Simulation summary

crystal	case	theory	remark	ΔE$_{B}$(O 1s, initial state) with respect to the pristine-film O average [eV]	initial-state contribution to the O 1s binding energy shift, referenced to the same atom with no defect present [eV]
amorphous In-Ga-O with In:Ga = 1:2	O atom (bonded to 2 In and 2 Ga; 3.17 Å from the defect) at an O vacancy (charge 0; the missing O was bonded to 3 Ga; nearest metals Ga at 1.6 Å, Ga at 1.7 Å, Ga at 2.3 Å, Ga at 2.9 Å and Ga at 3.1 Å)	r2SCAN	not checked against measurements; a learned potential made the glass; with the core hole its sign may differ	0.15	-0.09
amorphous In-Ga-Zn oxide (In:Ga:Zn = 3:2:1)	O atom (bonded to 2 In and 1 Ga; to 3 In and 1 Ga without the defect; 3.05 Å from the defect) at an O vacancy (charge +2; the missing O was bonded to 3 In; nearest metals In at 2.0 Å, In at 2.3 Å, In at 2.4 Å, Ga at 3.1 Å and Ga at 3.4 Å)	r2SCAN	not checked against measurements; a learned potential made the glass; without the cell's charged background, about 0.2 eV higher per unit of positive charge; with the core hole its sign may differ	0.62	0.31
amorphous In-Ga-O with In:Ga = 2:1	O atom (bonded to 2 In and 2 Ga; to 3 In and 2 Ga without the defect; 3.27 Å from the defect) at an O vacancy holding two H (charge +2; as one H on metal and a hydroxyl; the missing O was bonded to 2 In and 2 Ga; nearest metals Ga at 1.8 Å, Ga at 1.9 Å, In at 2.7 Å, In at 3.2 Å and Ga at 3.5 Å)	r2SCAN	not checked against measurements; a learned potential made the glass; includes a lasting rearrangement of the glass; without the cell's charged background, about 0.2 eV higher per unit of positive charge; with the core hole its sign may differ	0.32	0.20
a-InGaZnO (In:Ga:Zn = 2:3:1)	O atom (bonded to 1 Ga and 2 Zn; 2.52 Å from the defect) at interstitial H (charge -1; as a hydroxyl; nearest metals Zn at 2.3 Å, Zn at 2.4 Å, Ga at 2.5 Å, Ga at 2.6 Å and Zn at 2.7 Å)	r2SCAN	not checked against measurements; a learned potential made the glass; metals trap two of the electrons, and in HSE06 such forms are almost never as stable as charge +1; without the cell's charged background, about 0.2 eV higher per unit of positive charge; with the core hole its sign may differ	-0.22	-0.13